Computed values

Compound, Symmetry, Method, Remark, Result
In₂GaAsBi₂, Cm, r2SCAN, -, "density 8.274 g/cc; average nearest-neighbor distance ⟨dNN⟩ 2.837 Å; unit-cell edge length a 6.599 Å; b-axis length 5.750 Å; unit-cell edge length c 8.629 Å; ∠(a, c) of the conventional cell 103.8 deg"
CuTi₄AgPt₄, Pmm2, r2SCAN, -, density 12.45 g/cc; average nearest-neighbor distance ⟨dNN⟩ 2.729 Å; unit-cell edge length a 2.783 Å; b-axis length 3.780 Å; unit-cell edge length c 14.49 Å; average nearest-neighbor distance around Cu (CN = 12) 2.725 Å
ZnPInS₄, Imma, r2SCAN, -, density 3.988 g/cc; average nearest-neighbor distance ⟨dNN⟩ 2.403 Å; unit-cell edge length a 7.279 Å; b-axis length 7.440 Å; unit-cell edge length c 10.44 Å; mean distance between the phosphorus site and the 6 closest atoms 2.505 Å
NiMn₃, Pm3̄m, r2SCAN, "doubtful: a missing or small moment may come from starting with too little spin, or none", density 8.961 g/cc; average nearest-neighbor distance ⟨dNN⟩ 2.446 Å; mean distance between the nickel site and the 12 closest atoms 2.446 Å
CuAuLa₂Ge₂, P3m1, PBEsol, -, density 8.544 g/cc; average nearest-neighbor distance ⟨dNN⟩ 2.742 Å; unit-cell edge length a 4.396 Å; unit-cell edge length c 7.940 Å; mean distance between the lanthanum site and the 14 closest atoms 3.331 Å
Bi₂Mn₂Ba, P3̄m1, r2SCAN, not the ground state, density 6.685 g/cc; average nearest-neighbor distance ⟨dNN⟩ 3.026 Å; unit-cell edge length a 4.808 Å; unit-cell edge length c 8.251 Å; mean distance between the barium site and the 6 closest atoms 3.568 Å
CSi₂, C2/m, r2SCAN, -, "density 2.839 g/cc; average nearest-neighbor distance ⟨dNN⟩ 1.820 Å; unit-cell edge length a 11.22 Å; b-axis length 3.248 Å; unit-cell edge length c 4.851 Å; ∠(a, c) of the conventional cell 115.6 deg"
SnPb, Pmna, r2SCAN, -, density 7.010 g/cc; average nearest-neighbor distance ⟨dNN⟩ 2.896 Å; unit-cell edge length a 4.743 Å; b-axis length 9.575 Å; unit-cell edge length c 6.800 Å; mean distance between the lead site and the 4 closest atoms 2.974 Å
Al₄CuNi₃, P4/mmm, r2SCAN, -, density 6.007 g/cc; average nearest-neighbor distance ⟨dNN⟩ 2.483 Å; unit-cell edge length a 2.877 Å; unit-cell edge length c 11.61 Å; mean distance between the nickel site and the 8 closest atoms 2.480 Å
GaIn₂Ag₃Pd₃Pt₃, Cmm2, PBEsol, -, density 13.28 g/cc; average nearest-neighbor distance ⟨dNN⟩ 2.704 Å; unit-cell edge length a 4.204 Å; b-axis length 12.54 Å; unit-cell edge length c 7.245 Å; average nearest-neighbor distance around Ga (CN = 12) 2.779 Å
NbAuAl, P-6m2, r2SCAN, -, density 10.40 g/cc; average nearest-neighbor distance ⟨dNN⟩ 2.672 Å; unit-cell edge length a 4.386 Å; unit-cell edge length c 3.037 Å; mean distance between the niobium site and the 14 closest atoms 2.965 Å
Sr₃GeO₅, P4̄3m, HSE06, -, density 4.629 g/cc; average nearest-neighbor distance ⟨dNN⟩ 2.110 Å; unit-cell edge length a 5.302 Å; mean distance between the strontium site and the 6 closest atoms 2.571 Å